{"formula": "ordered Sn3.5Si2.5C", "sg": "R3m, no. 160", "xc": "DFT-PBEsol", "lowest Γ-point phonon frequency excluding acoustic modes (imaginary reported as negative) [cm-1]": -29.99}
{"formula": "ZrFeRhGa", "sg": "F-43m", "case": "at 6 GPa", "xc": "PET-OMAD-S (machine-learned potential)", "lowest Γ-point phonon frequency excluding acoustic modes (imaginary reported as negative) [cm-1]": 199.9}
{"formula": "ilmenite NiTiO3", "sg": "R-3", "xc": "PET-OMat-S (machine-learned potential)", "remark": "not the ground state", "lowest Γ-point phonon frequency excluding acoustic modes (imaginary reported as negative) [cm-1]": 182.2}
{"formula": "MoZrSe3Te", "sg": "P3m1, no. 156", "xc": "r²SCAN+rVV10", "lowest Γ-point phonon frequency excluding acoustic modes (imaginary reported as negative) [cm-1]": 19.53}
{"formula": "Cd2Sn2As2BiSb", "sg": "C2", "xc": "DFT (LDA)", "lowest Γ-point phonon frequency excluding acoustic modes (imaginary reported as negative) [cm-1]": 33.09}
{"formula": "W2TiTa", "sg": "Fm-3m, no. 225", "xc": "SevenNet-0 (machine-learned potential)", "lowest Γ-point phonon frequency excluding acoustic modes (imaginary reported as negative) [cm-1]": 37.69}
{"formula": "GaCdRhIr", "sg": "F-43m, no. 216", "xc": "DFT (LDA)", "lowest Γ-point phonon frequency excluding acoustic modes (imaginary reported as negative) [cm-1]": 150.9}
{"formula": "La2AgSi", "sg": "Fm-3m", "xc": "DFT-PBEsol", "lowest Γ-point phonon frequency excluding acoustic modes (imaginary reported as negative) [cm-1]": 72.79}